First-principles data

At the r2SCAN level, the SiGe(110)–YPb2 interface shows an interfacial energy σ of 0.25 J m-2.

According to r2SCAN, Mg3La on Ga2AsP(001) has an interfacial energy σ of -1.01 J m-2.

At the r2SCAN with hybrid band edges level, 4H-SiC covered by a-Sc2Ti2O7 (remark: a learned potential made the glass; this method failed a lab check: barrier for electrons) shows an electron tunneling barrier of -0.204 eV.

According to r2SCAN, MnSi3 on amorphous ZrO2 (remark: a learned potential made the glass) has a work function of the separated electrode of 4.738 eV and an unrelaxed work of separation of 1.523 J m-2.